DFT results

* NbP [I41md, tetragonal], suspended (100)-oriented film, 0.67 nm in thickness,, 4 atomic layers, with 2.6 F atoms/nm² adsorbed in an ordered layer on the top face, 300 K, current along [001]: PBEsol + non-self-consistent spin-orbit coupling on rescaled r2SCAN geometries (remark: not checked against measurements) ballistic conductance per unit width 2.21 G₀/nm, specific ballistic conductance Gb/A 0.258 ×10¹⁵ S/m², ballistic conductance per unit area normalised by its bulk value 10.4, electrical conductivity normalized to the bulk value for the same constant relaxation time 9.18, ballistic conductance ratio G/G_clean (same crystallographic direction) 0.964
* HfZrO4 [Pc, monoclinic], Sc_{Hf} center, net spin 2 μB at charge +1 and 1 μB at charge 0: hybrid DFT (HSE06) (remark: the same atoms are lower as another defect; such energies were too low in their lab check) vertical emission energy for recombination of a conduction band electron with the defect in charge state +1 3.84 eV
* InAl3As4 [P-43m, cubic], W_{i} center, an ordered alloy, with the pure elements as reservoirs: rev-vdW-DF2 with HSE06 band edges (remark: a lower state may be missing; not checked against measurements) defect formation enthalpy with the Fermi energy at midgap 4.65 eV, favoured charge state with the Fermi energy at the middle of the band gap 0.00 e
* amorphous In-Zn-O with In:Zn = 1:1, O atom (bonded to 2 In and 2 Zn; 3.16 Å from the defect) at an O vacancy (charge +2; the missing O was bonded to 2 In and 2 Zn; nearest metals In at 2.2 Å, Zn at 2.3 Å, Zn at 2.5 Å, In at 2.7 Å and Zn at 2.9 Å): HSE06 on r2SCAN geometries (remark: such values missed their lab check; a learned potential made the glass; includes a lasting rearrangement of the glass) ¹⁷O quadrupolar coupling constant C_Q -2.37 MHz